{"compound": "CaGeF6", "space_group": "Fm-3m", "method": "PET-MAD-S 1.6+D3(BJ) (machine-learned potential)", "remark": "without LO-TO splitting", "highest Γ-point phonon frequency [1/cm]": 671}
{"compound": "KNbO3", "space_group": "Amm2", "system": "+3.38% shear strain between [001] and [100]", "method": "DFT (PBEsol)", "E_strained − E_unstrained [meV atom⁻¹]": 3.681, "tangential stress [GPa]": 2.812}
{"compound": "C11b Cr2Al", "system": "-1.6% biaxial strain in the (110) plane", "method": "HISS", "theoretical bandgap energy [eV]": 0.00}
{"compound": "Zr2CoNi", "space_group": "P21/m", "system": "-0.5% biaxial strain in the (001) plane", "method": "r2SCAN+rVV10", "density of states N(E) averaged over approximately E_F ± 0.2 eV [states/eV per atom]": 0.808, "E_strained − E_unstrained [meV atom⁻¹]": 0.406, "mean in-plane stress (negative in compression) [GPa]": -0.796}
{"compound": "NaLa2RuO6", "space_group": "C2/m", "method": "HSE06 hybrid DFT", "remark": "not the ground state", "density ρ [g cm⁻³]": 6.250, "mean NN distance [angstrom]": 2.050, "lattice constant a [angstrom]": 9.840, "b lattice parameter [angstrom]": 5.626, "c-axis lattice parameter [angstrom]": 5.733, "conventional unit cell angle β [deg]": 123.5}
{"compound": "Sc3InYN5", "space_group": "Imm2", "method": "PBE0", "average volume per atom [Å^3/atom]": 12.2}
{"compound": "Hf2NbC3", "space_group": "C2/m", "method": "r2SCAN meta-GGA", "average volume per atom [Å^3/atom]": 12.0}
{"compound": "V2PdCu", "space_group": "P4/mmm", "system": "on the lattice of V2NiCu", "method": "r2SCAN+SOC", "density of states N(E) averaged over approximately E_F ± 0.2 eV [states/eV per atom]": 0.891, "average v_F [10⁵ m/s]": 3.720}